Calculated properties

## tetragonal HfO2(001) with a TaC(100) overlayer
r²SCAN+rVV10 with HSE06 band edges results
remark: this method failed a lab check: a barrier's change between two metals on one substrate
φ_Bn: 1.55 eV
φ_Bp: 4.76 eV

## SrH2(100) covered by YCuO2(10-10)
r²SCAN+rVV10 results
work of separation W_sep: 1.17 J m-2
shortest distance across the interface: 1.91 Å
interfacial dipole: -0.236 eV